{"compound": "LaRuCrSi₂", "space_group": "#119", "method": "PET-OMat-S (machine-learned potential)", "E_form [eV/atom]": -0.63}
{"compound": "Zr₆AuBi₂", "space_group": "#189", "method": "r2SCAN-L", "E_form [eV/atom]": -0.37}
{"compound": "SrAu2Ga2", "space_group": "Fddd", "method": "LAK", "remark": "doubtful: it includes the strain energy of another functional's geometry", "E_form [eV/atom]": -0.47}
{"compound": "Hf₃TaSe₇Te", "space_group": "#156", "method": "r2SCAN+rVV10", "E_form [eV/atom]": -1.32}
{"compound": "La₂CCl₂", "space_group": "#164", "method": "MACE-MPA-0+D3(BJ) (machine-learned potential)", "E_form [eV/atom]": -1.56}
{"compound": "BeZnSi₂P₄", "space_group": "#40", "method": "PET-MAD-S 1.6 (machine-learned potential)", "E_form [eV/atom]": -0.37}
{"compound": "Fe3Co2PdNi6", "space_group": "Pmm2", "method": "PBEsol", "E_form [eV/atom]": -0.05}
{"compound": "Mg₂Cd₃S₄Te", "space_group": "#160", "method": "PET-OMat-S (machine-learned potential)", "E_form [eV/atom]": -0.82}
{"compound": "K₂NaNF₆", "space_group": "#225", "method": "HSE06", "E_form [eV/atom]": -1.48}
{"compound": "Ba₂Mg₄CoPt", "space_group": "#38", "system": "Amm2 order with 44% unlike pairs", "method": "PBEsol", "E_form [eV/atom]": -0.20}
{"compound": "LuCrRh₆", "space_group": "#123", "method": "MACE-MPA-0 (machine-learned potential)", "E_form [eV/atom]": -0.34}
{"compound": "CdMgSSe", "space_group": "#160", "method": "PBEsol", "E_form [eV/atom]": -0.95}
{"compound": "InAl₅NSb₅", "space_group": "#156", "method": "PBEsol", "E_form [eV/atom]": 0.01}
{"compound": "Np₂Rh₂In", "space_group": "#127", "method": "r2SCAN", "E_form [eV/atom]": -0.66}
{"compound": "Nb2Cu3", "space_group": "P4/nmm", "method": "PBEsol", "E_form [eV/atom]": 0.06}
{"compound": "CoNi₂", "space_group": "#63", "method": "MACE-MPA-0 (machine-learned potential)", "E_form [eV/atom]": 0.00}